Q: What does LDA give for Hf3TaC4 [I4/mmm] (remark: doubtful: it includes the strain energy of another functional's geometry)?
A: The formation enthalpy is -0.95 eV/atom.

Q: What does PET-OMat-S (machine-learned potential) give for KPbIrH6 [P3m1] (remark: doubtful: it relaxed to a cell whose proportions differ from the given one's by over 8%)?
A: The formation enthalpy is -0.17 eV/atom.